Calculated properties

ordered In₀.₈Ga₀.₂N (P2₁, No. 4), (102̄) surface | r2SCAN+rVV10 | surface energy 1.70 J/m²
ZnSeO₃ (Pnma, No. 62) | r2SCAN+rVV10 | magnetic moment 0.00 μB per atom
BaSr₄MoN₄ (P4/nbm, No. 125) | DFT-r2SCAN | volume 25.7 Å³ per atom
Ca₄BiO₃ (P6₃/mmc, No. 194) | DFT-r2SCAN | width of the clear window above the lowest plasmon 0.00 eV | width of the hyperbolic range of photon energy 0.54 eV | chroma C* 17 | lightness L* 71 | redness a* -9 | yellowness b* 15